Simulation summary

Q: What does DFT (LDA) give for a sheet of Ga<sub>4</sub>N<sub>3</sub>Cl<sub>3</sub> (uniaxial strain ε<sub>xx</sub> = +2%, x ∥ shortest lattice vector) (remark: doubtful)?
A: The electron affinity (EA) is 4.65 eV.